formula	space group	system	theory	remark	result
K3RbNi2O4	Amm2, #38	-	r2SCAN	doubtful	directionally averaged hole effective mass (harmonic mean) 1.881 mₑ
α-cristobalite SiO2	P41212, #92	(100)-oriented surface, 7.5 Å thick film	PBEsol	-	average nearest-neighbor distance ⟨d_NN⟩ 1.633 Å; film thickness t from the outermost nuclear positions 4.602 Å; separation of the closest pair of atoms 1.627 Å